Simulation summary

With r2SCAN+rVV10, we obtain for tetragonal Co2Al2Ge (space group P-4c2, tetragonal) a theoretical band gap of 0.00 eV.